First-principles data

compound  space group  case  theory  ionization potential (IP) [eV]
(10-10) Ba3Rh(CN)3 surface  P63/m, #176  outermost layer N, subsurface Ba, from the bulk band edges  HSE06 hybrid DFT  2.0
SrLaO2(O2)  Cm, #8  (100) slab, outermost layer O, subsurface Sr, from the bulk band edges  HSE06 hybrid DFT  4.2
BiRuO4  C2/c  (110) surface, ending in O over Bi, from the bulk band edges  HSE06 hybrid DFT  6.3
(100) δ′-SrSiO3 surface  P21/c, #14  outermost layer O, subsurface O and Si, from the bulk band edges  HSE06 hybrid DFT  8.1